1. RbHfF5 (Cmce), F vacancy, site 16g at 0.14 0.21 0.29: HSE06 transition level above valence band (+1/0) 7.73 eV, transition level below conduction band (+1/0) 1.39 eV, transition level above valence band (0/-1) 8.08 eV, transition level below conduction band (0/-1) 1.03 eV
2. Ga0.35Sc0.65TaO4 (P2/c), random alloy: HSE06 gaps to the conduction edge at other points (near k = (0.37, 0, −0.1)) 6.11 eV
3. WCaO<sub>4</sub> (No. 13), (0 1 0) facet, terminated by 2 O over Ca: r2SCAN tensile surface stress averaged over directions 0.3 N/m
4. GdFeO3-type ZrBaS<sub>3</sub>, aluminum-on-zirconium substitution, at the allowed chemical potentials that minimize its formation energy: r2SCAN+rVV10 with HSE06 band edges formation energy with Fermi level in mid gap 1.13 eV